First-principles data

Formula  System  Theory  Closest Sc···O distance to the leaving ligand in the undissociated reactant [Å]  Longest Sc-O bond length to the leaving ligand in the reactant [Å]  Total Mayer-Wiberg bond order to the leaving ligand  Bader fragment charge of the leaving ligand before dissociation [e]  Electronic dissociation energy with fragments kept at their geometries in the reactant [kJ mol⁻¹]
gas-phase reaction Sc(mmp)3 → Sc(mmp)2 + mmp  mmp: 1-methoxy-2-methyl-2-propoxo  PBE0-D3(BJ)  1.969  2.392  0.87  -0.72  567